First-principles data

r2SCAN predicts that Ni5Pt2Cu (I4/mmm) has an average interband contribution to Im(ε) in the 800–2500 nm range of 47. r2SCAN gives Ti4V2N3S3 (C2/c) an E_f of -1.55 eV per atom. r2SCAN+U predicts that CuFe2O2(PO4)2 (#14) has a DOS(EF) of 0.17 per eV per atom. r2SCAN predicts that SrPdZn2 (#63) has a product of resistivity and electron mean free path along the least favourable axis of 24.7 ×10⁻¹⁶ Ω m². r2SCAN gives LaSc5Rh4 (#123) a shear modulus of 43.4 GPa, an elastic modulus (E) of 112 GPa, a Poisson's coefficient ν of 0.29, a density ρ of 6.70 g/cm3, an inverse volume compressibility of 88.7 GPa and an elastic anisotropy (universal index) of 0.14. r2SCAN+rVV10 gives Y5Sb4As (#139) an ε″ (interband, 0.5 eV) of 3.9, an ε″ (interband, 0.75 eV) of 1.5, an ε″ (interband, 1 eV) of 7.3, an ε″ (interband, 1.25 eV) of 14, an ε″ (interband, 1.5 eV) of 13 and an ε″ (interband, 2 eV) of 11. r2SCAN predicts that Y6Ni2Te (#71) has an Y 4d partial density of states at the Fermi level per eV per Y atom of 0.86, a Ni 3d partial density of states at the Fermi level per eV per Ni atom of 0.28, a Te 5s partial density of states at the Fermi level per eV per Te atom of 0.023 and a Te 5p partial density of states at the Fermi level per eV per Te atom of 0.12. r2SCAN predicts that Ag2AuZn3 (#69) has an ε″ (interband, 0.5 eV) of 102, an ε″ (interband, 0.75 eV) of 39, an ε″ (interband, 1 eV) of 25, an ε″ (interband, 1.25 eV) of 24, an ε″ (interband, 1.5 eV) of 27 and an ε″ (interband, 2 eV) of 13. r2SCAN gives Ca12Be17O29 (#216) a compression modulus of 113 GPa. r2SCAN gives Y8Si5As (I-4) an electron occupation of the 4d subshell per yttrium atom of 2.0, an Y 4d-band center vs. EF (occupied states) of -2.49 eV, an electron occupation of the 3p subshell per silicon atom of 3.2, a Si 3p-band center vs. EF (occupied states) of -2.13 eV, an electron occupation of the 4s subshell per arsenic atom of 1.5 and an As 4s-band center vs. EF (occupied states) of -11.34 eV. r2SCAN gives Ti6NbZn (#123) a plasma energy ħω_p of 2.64 eV, a Fermi velocity vF (rms) of 1.99 ×10⁵ m/s, a λ × ρ0 of 15.1 ×10⁻¹⁶ Ω m², a minimum unscreened plasma frequency of 2.57 eV, a largest principal value of ωp of 2.67 eV and an electrical resistivity times electron mean free path (ρ·λ) for transport along the best axis of 14.7 ×10⁻¹⁶ Ω m². r2SCAN+rVV10 gives Ba2SrNpS6 (#14) an E_f of -1.99 eV per atom.